compound & system & theory & remark & molecular ΔE_ads (negative for binding) [eV] \\
\hline
bare W(110) surface & MoOCl4 adsorbed on a full inhibitor layer of aniline (bound by aniline → C6H6N* + ½ H2; 2.7 per nm²), less one molecule per cell,, 1.48 nm² cell & r²SCAN+rVV10 & not checked against measurements & -6.29 \\